DFT results

compound; space group; case; theory; result; experiment
PdPtSeBr2; Cm; temperature: 300, bands: hse06, carriers: electrons, doping: 19; strained cells' levels (r2SCAN, without spin-orbit coupling); electron deformation potential 1.1 eV; -
Na2SnAs2; Cmc21; -; r2SCAN+rVV10; formation energy from the elements -0.42 eV atom⁻¹; -
KNbWO6; P1; -; DFT (r2SCAN); total magnetic moment per atom 0.00 μB/atom; -
LiB5CH5; P-1; -; DFT (r2SCAN); formation energy from the elements -0.18 eV atom⁻¹; -
zinc-blende gallium antimonide; -; -; r2SCAN+rVV10; theoretical Kane energy EP of the lowest direct interband transition 18.60 eV; -
cesium osmiamate (CsOsO3N); C2/m; -; DFT (r2SCAN); total magnetic moment per atom 0.00 μB/atom; -
LiBiSeBr2; Cmcm; -; r2SCAN, of the electrons alone; "double refraction 0.407; n 2.524"; -
WReB; Fmmm; -; DFT-PBEsol; "Allen–Dynes logarithmic average frequency 18.6 meV; London penetration depth λL in the clean limit 43 nm; intrinsic coherence length ξ0 55 nm; relative spread of the superconducting gap Δk across the Fermi surface 24 %; product λ⟨ω²⟩ of EPC constant and mean square phonon frequency 505 meV²"; -
PrMgPd2; P4/mmm; -; DFT (r2SCAN); formation energy from the elements -0.68 eV atom⁻¹; -
Ba2ZnAs2; Ibam; -; r2SCAN+rVV10; theoretical band-gap energy 0.88 eV; -
FeRuP4; P21/c; -; DFT (r2SCAN); theoretical band-gap energy 0.58 eV; -
CsTiI3; P63/mmc; -; r2SCAN+rVV10; "maximum atomic magnetic moment μ_max 1.55 μB; spontaneous magnetization 0.00 T"; -
Si17N21; C2/m; -; DFT (r2SCAN); "electron DOS mass 0.97 m_e; electron effective mass in the lightest direction 0.47 m_e; splitting between the lowest and next conduction bands at the conduction band minimum 0.05 eV; hole density-of-states effective mass 1.78 m_e; lowest hole effective mass in any crystal direction 0.38 m_e; separation ΔE between the top valence band and the next lower band at the hole band edge 0.61 eV"; -
AgOsO3; Fd-3m; wavelength: 555, thickness: 200; PBEsol, from the optical spectrum; plasma frequency of the conduction electrons 2.87 eV; -
PdTeSe; P-3m1; -; r2SCAN+rVV10; formation energy from the elements -0.31 eV atom⁻¹; -
high-temperature barium metasilicate; -; -; r2SCAN, of the electrons alone, at long wavelengths; "n 1.686; double refraction 0.005"; refractive index = 1.67
Tb2MgPd; Fm-3m; -; a learned potential, at 300 K with vibrations, on a structure that the potential relaxed and DFT didn't; volume at room temperature from a machine-learned potential including vibrational effects 23.92 Å3/atom; -
LiSi2P5; C2/m; -; Slack's formula on r2SCAN+rVV10's elastic constants; Slack-model lattice thermal conductivity κL at room temperature 2.4 W m⁻¹ K⁻¹; -
KBeBO3; P63/m; -; r2SCAN+rVV10; formation energy from the elements -2.62 eV atom⁻¹; -
NaBi2InO6; P3; temperature: 300; Boltzmann equation in PET-MAD, on a structure that the potential relaxed and DFT didn't; "mean LTC at room temperature (phonon Boltzmann equation, machine-learned force field) 2.01 W m⁻¹ K⁻¹; lattice thermal conductivity (LTC) along the highest-LTC direction, MLFF-based BTE, 300 K 2.07 W m⁻¹ K⁻¹; phonon thermal conductivity κph in the direction where it is lowest, from the Boltzmann equation with an ML potential at room temperature 1.97 W m⁻¹ K⁻¹; max-to-min anisotropy ratio of the phonon thermal conductivity at room temperature from BTE calculations with a machine-learned force field 1.05; direction-averaged LTC in the isotopically pure limit at room temperature (MLP-based phonon BTE) 2.01 W m⁻¹ K⁻¹; phonon ⟨Γ/ω⟩ at room temperature (MLIP, BTE) 4.0 %"; -
dihafnium selenide (Hf2Se); P63/mmc; -; r2SCAN+rVV10; "D_calc 11.68 g/cc; decomposition energy ΔEd (compound minus competing phases) -40 meV atom⁻¹; cohesive energy (E_coh) 6.31 eV atom⁻¹; N(EF) 0.35 per eV per atom"; -
Cs2TeI4; P4/mmm; -; r2SCAN+rVV10; static dielectric constant κ 7.0; -
NaSn2As2; R-3m; -; r2SCAN+rVV10; ratio of the second-largest to the largest principal plasma energy 1; -
Cu2CdTiTe4; P-42m; -; DFT (r2SCAN); static dielectric constant κ 8.9; -
K2OsONI5; Pnma; -; r2SCAN+rVV10; total magnetic moment per atom 0.00 μB/atom; -
Mg6Ga2Ge; P-62m; -; DFT (r2SCAN); formation energy from the elements -0.17 eV atom⁻¹; -
In4GeSiS4; P3m1; -; hybrid DFT (HSE06); theoretical band-gap energy 1.73 eV; -
SrAcCu2Sb2; P-3m1; -; DFT (r2SCAN); total magnetic moment per atom 0.00 μB/atom; -
LiNi; P-6m2; -; DFT (r2SCAN); r2SCAN resistivity of a square wire of width 8 nm at room temperature 8.4 μΩ·cm; -
Pd4PtInSi; P4/mmm; -; DFT (r2SCAN); theoretical band-gap energy 0.00 eV; -
KBC4N4; I41/a; -; r2SCAN+rVV10; "lowest optic-mode frequency ω_opt,min 90 cm⁻¹; frequency of the highest optical mode at the Γ point (LO–TO splitting included) 2299 cm⁻¹; total hyperbolic bandwidth 70 cm⁻¹; ω_min of the polar optical modes 114 cm⁻¹"; -
TaI2Cl2; Immm; -; r2SCAN+rVV10; total magnetic moment per atom 0.00 μB/atom; -